Simulation summary

When scotlandite (PbSO₃) (-2% uniaxial deformation along [001]) is calculated with GGA-PBEsol, the energy difference ΔE with respect to the unstrained lattice is 1.265 meV atom⁻¹ and the uniaxial stress σ (positive in tension) is -1.302 GPa. We ran PET-OMat-S (machine-learned potential) on Ge3Si3N8 (P-6) (+2% uniaxial strain along [0001]) and found that its energy difference ΔE with respect to the unstrained lattice is 5.756 meV atom⁻¹ and its uniaxial stress σ (positive in tension) is 7.884 GPa. When a two-dimensional (2D) nanosheet of WS₂ (in-plane strain: -0.5%, biaxial) is calculated with Stillinger-Weber (force field), the energy difference ΔE with respect to the unstrained lattice is 0.693 meV atom⁻¹ and the average in-plane stress (tensile positive) is -0.797 N/m. We ran non-SCC DFTB (tight binding) on α-quartz SiO₂ (P3₁21, No. 152) ((0001) in-plane biaxial strain of -1.5%, no out-of-plane cell relaxation) and found that its energy difference ΔE with respect to the unstrained lattice is 1.358 meV atom⁻¹ and its average in-plane stress (tensile positive) is -1.222 GPa. When Ag4CuInSn2 (Pm) (-3% biaxial strain in the (010) plane, other dimensions held) is calculated with PET-OMat-S (machine-learned potential), the energy difference ΔE with respect to the unstrained lattice is 16.10 meV atom⁻¹ and the average in-plane stress (tensile positive) is -4.698 GPa. When trigonal Al₂RbKGe₂O₈ (P3, No. 143) (+1% (0001) biaxial strain) is calculated with GGA-PBEsol, the energy difference ΔE with respect to the unstrained lattice is 0.797 meV atom⁻¹ and the average in-plane stress (tensile positive) is 1.027 GPa. When tetragonal MoWO₆ (P4mm, No. 99) ((001) in-plane biaxial strain of +2%, no out-of-plane cell relaxation) is calculated with GGA-PBEsol, the energy difference ΔE with respect to the unstrained lattice is 15.96 meV atom⁻¹ and the average in-plane stress (tensile positive) is 9.170 GPa. We ran PET-OMAD-S (machine-learned potential) on monoclinic ZrLu (Cm, No. 8) (-2.4% uniaxial deformation along [010]) and found that its energy difference ΔE with respect to the unstrained lattice is 3.840 meV atom⁻¹ and its uniaxial stress σ (positive in tension) is -2.155 GPa. When tetragonal NbLaO₄ ([110]–[001] shear strain: +3%) is calculated with GGA-PBE, the energy difference ΔE with respect to the unstrained lattice is 1.368 meV atom⁻¹ and the σ_shear is 1.007 GPa. We ran GFN1-xTB (tight binding) on 4H-SiC (+1% (101̄0) biaxial strain) and found that its energy difference ΔE with respect to the unstrained lattice is 3.158 meV atom⁻¹ and its average in-plane stress (tensile positive) is 4.426 GPa. We ran GGA-PBEsol on cubic AlNaK₂F₆ (Fm3̄m, No. 225) (-2.25% (111) biaxial strain) and found that its energy difference ΔE with respect to the unstrained lattice is 4.096 meV atom⁻¹ and its average in-plane stress (tensile positive) is -2.252 GPa. We ran GGA-PBEsol on Pb2SnS2Te (Immm) (-3% biaxial strain in the (001) plane) and found that its energy difference ΔE with respect to the unstrained lattice is 16.45 meV atom⁻¹ and its average in-plane stress (tensile positive) is -3.149 GPa. We ran r²SCAN on monoclinic PtTiZr₂Si₄ (Pm, No. 6) (-1% (001) biaxial strain) and found that its energy difference ΔE with respect to the unstrained lattice is 2.609 meV atom⁻¹ and its average in-plane stress (tensile positive) is -2.321 GPa. When GaS (R-3m) (-1% uniaxial strain along [1-100]) is calculated with rev-vdW-DF2 (remark: doubtful: it includes the strain energy of another functional's geometry), the energy difference ΔE with respect to the unstrained lattice is 0.603 meV atom⁻¹. We ran MACE-MPA-0 (machine-learned potential) on orthorhombic Ti₂HfBa₃O₉ (Pmm2, No. 25) ((001) in-plane biaxial strain of +1.6%, no out-of-plane cell relaxation) and found that its energy difference ΔE with respect to the unstrained lattice is 7.965 meV atom⁻¹ and its average in-plane stress (tensile positive) is 5.482 GPa. When a sheet of BiTeCl (+1.6% uniaxial strain along a shortest lattice vector, other dimensions held) is calculated with SCAN, the energy difference ΔE with respect to the unstrained lattice is 0.889 meV atom⁻¹ and the 2D uniaxial stress σ (positive in tension) is 0.424 N/m.